Calculated properties

## As impurity at the Σ7 (21-30)[0001] symmetric tilt grain boundary in hexagonal close-packed Ru, optimal segregation site, A = 0.61 nm² per solute atom
DFT (r2SCAN) results
shortest As-Ru distance from the solute: 2.37 Å
Bader charge of the As solute: -0.13 e
Hirshfeld magnetic moment of the As solute: 0.00 μB
Voronoi volume of the As solute: 13.8 Å³